Computed values

Si, interstitial silicon, ground-state structure at each charge state q by DD-r²SCAN → algebraically smallest eigenvalue of P_ij, the elastic dipole tensor, in the 0 charge state (positive if the crystal expands) 2.6 eV, second-largest principal component of the elastic dipole tensor for charge state 0 (positive if the defect expands the lattice) 6.0 eV, maximum eigenvalue of the elastic dipole tensor P_ij for q = 0 (positive = expansive) 14.4 eV
ordered Hf₀.₅Zr₀.₅O₂ (Pc, no. 7), silver interstitial, atomically ordered alloy, minimum-energy site along the migration pathway by PBEsol (remark: a rival form or path lies close; the supercell may bias an open shell's anisotropy; not checked against measurements) → lowest of the three principal elastic dipole components, charge +2, Fermi level pinned to the VBM (positive = lattice dilation) 17.9 eV, median eigenvalue of P_ij for q = +2 and E_F = E_v (positive = lattice expansion) 20.5 eV, elastic dipole tensor, max. principal value (q = +2, E_F at VBM, > 0 for expansion) 28.7 eV
4H-SiC (P6₃mc, no. 186), gallium interstitial, ground-state configuration along the migration path by PBEsol (remark: a rival form or path lies close; not checked against measurements) → lowest of the three principal elastic dipole components, charge +1, Fermi level pinned to the VBM (positive = lattice dilation) 18.9 eV, median eigenvalue of P_ij for q = +1 and E_F = E_v (positive = lattice expansion) 19.1 eV, elastic dipole tensor, max. principal value (q = +1, E_F at VBM, > 0 for expansion) 24.2 eV
α-quartz SiO₂, antimony incorporated on the silicon sublattice, ground-state structure at each charge state q by HSE06 (remark: not checked against measurements) → lowest of the three principal elastic dipole components, charge +1, Fermi level pinned to the VBM (positive = lattice dilation) -2.0 eV, median eigenvalue of P_ij for q = +1 and E_F = E_v (positive = lattice expansion) 0.9 eV, elastic dipole tensor, max. principal value (q = +1, E_F at VBM, > 0 for expansion) 2.1 eV
θ-TaN (P-6m2), Ti on Ta's site by r²SCAN (remark: a doubtful electronic state; not checked against measurements) → lowest eigenvalue of the elastic dipole tensor (positive for lattice expansion) -5.6 eV, middle principal value of the elastic dipole tensor P_ij (positive = expands the crystal) -2.8 eV, largest eigenvalue of the defect force-dipole tensor (positive when the defect expands the lattice) -2.8 eV
alpha-MoSi₂ (I4/mmm, no. 139), arsenic incorporated on the silicon sublattice by PBEsol (remark: not checked against measurements) → lowest eigenvalue of the elastic dipole tensor (positive for lattice expansion) 0.9 eV, middle principal value of the elastic dipole tensor P_ij (positive = expands the crystal) 4.7 eV, largest eigenvalue of the defect force-dipole tensor (positive when the defect expands the lattice) 4.7 eV
β-Si₃N₄ (P6₃/m, no. 176), iridium incorporated on the silicon sublattice, ground-state structure at each charge state q by DD-r²SCAN (remark: the spin is unsure; the supercell may bias an open shell's anisotropy; not checked against measurements) → lowest of the three principal elastic dipole components, charge -1, Fermi level pinned to the VBM (positive = lattice dilation) 1.9 eV, median eigenvalue of P_ij for q = -1 and E_F = E_v (positive = lattice expansion) 19.5 eV, elastic dipole tensor, max. principal value (q = -1, E_F at VBM, > 0 for expansion) 23.4 eV
wurtzite AlN (P63mc), Hg on Al's site, in its lowest form at each charge by DD-r²SCAN (remark: not checked against measurements) → lowest of the three principal elastic dipole components, charge +1, Fermi level pinned to the VBM (positive = lattice dilation) 9.0 eV, median eigenvalue of P_ij for q = +1 and E_F = E_v (positive = lattice expansion) 16.9 eV, elastic dipole tensor, max. principal value (q = +1, E_F at VBM, > 0 for expansion) 20.0 eV
C (Fd3̄m, no. 227), arsenic substitutional paired with a carbon vacancy, ground-state structure at each charge state q by r²SCAN → algebraically smallest eigenvalue of P_ij, the elastic dipole tensor, in the 0 charge state (positive if the crystal expands) -17.3 eV, second-largest principal component of the elastic dipole tensor for charge state 0 (positive if the defect expands the lattice) 28.0 eV, maximum eigenvalue of the elastic dipole tensor P_ij for q = 0 (positive = expansive) 33.1 eV
rock-salt ZrN (Fm3̄m, no. 225), carbon incorporated on the nitrogen sublattice paired with a missing nitrogen atom, ground-state configuration along the migration path by PBEsol (remark: a rival form or path lies close; not checked against measurements) → lowest eigenvalue of the elastic dipole tensor (positive for lattice expansion) 3.6 eV, middle principal value of the elastic dipole tensor P_ij (positive = expands the crystal) 3.6 eV, largest eigenvalue of the defect force-dipole tensor (positive when the defect expands the lattice) 3.7 eV
GaN, cobalt interstitial, ground-state configuration along the migration path by HSE06 (remark: the supercell may bias an open shell's anisotropy; not checked against measurements) → lowest of the three principal elastic dipole components, charge +2, Fermi level pinned to the VBM (positive = lattice dilation) 8.9 eV, median eigenvalue of P_ij for q = +2 and E_F = E_v (positive = lattice expansion) 16.8 eV, elastic dipole tensor, max. principal value (q = +2, E_F at VBM, > 0 for expansion) 16.8 eV
rhombohedral LaAlO3 (R-3c), Si on Al's site, in its lowest form at each charge by r²SCAN (remark: rough, as the host's stress is far from linear; not checked against measurements) → lowest of the three principal elastic dipole components, charge +1, Fermi level pinned to the VBM (positive = lattice dilation) -5.8 eV, median eigenvalue of P_ij for q = +1 and E_F = E_v (positive = lattice expansion) -5.8 eV, elastic dipole tensor, max. principal value (q = +1, E_F at VBM, > 0 for expansion) -5.0 eV
monoclinic HfO₂ (P2₁/c, no. 14), silicon incorporated on the hafnium sublattice paired with the nitrogen interstitial, ground-state structure at each charge state q by HSE06 (remark: not checked against measurements) → lowest of the three principal elastic dipole components, charge +1, Fermi level pinned to the VBM (positive = lattice dilation) -2.2 eV, median eigenvalue of P_ij for q = +1 and E_F = E_v (positive = lattice expansion) 5.7 eV, elastic dipole tensor, max. principal value (q = +1, E_F at VBM, > 0 for expansion) 9.7 eV
InGaZnO4 (P2/m), Zn on Ga's site, with its cations ordered, in its lowest form at each charge by HSEsol (remark: not checked against measurements) → lowest of the three principal elastic dipole components, charge -1, Fermi level pinned to the VBM (positive = lattice dilation) -0.6 eV, median eigenvalue of P_ij for q = -1 and E_F = E_v (positive = lattice expansion) 2.9 eV, elastic dipole tensor, max. principal value (q = -1, E_F at VBM, > 0 for expansion) 5.4 eV
Si₂N₂O (Cmc2₁, no. 36), aluminum interstitial, ground-state configuration along the migration path by r²SCAN (remark: not checked against measurements) → lowest of the three principal elastic dipole components, charge +1, Fermi level pinned to the VBM (positive = lattice dilation) 4.1 eV, median eigenvalue of P_ij for q = +1 and E_F = E_v (positive = lattice expansion) 10.0 eV, elastic dipole tensor, max. principal value (q = +1, E_F at VBM, > 0 for expansion) 10.3 eV
β-Ga₂O₃, silicon incorporated on the gallium sublattice paired with interstitial oxygen, ground-state structure at each charge state q by HSE06 (remark: not checked against measurements) → lowest of the three principal elastic dipole components, charge +1, Fermi level pinned to the VBM (positive = lattice dilation) 1.4 eV, median eigenvalue of P_ij for q = +1 and E_F = E_v (positive = lattice expansion) 5.9 eV, elastic dipole tensor, max. principal value (q = +1, E_F at VBM, > 0 for expansion) 17.2 eV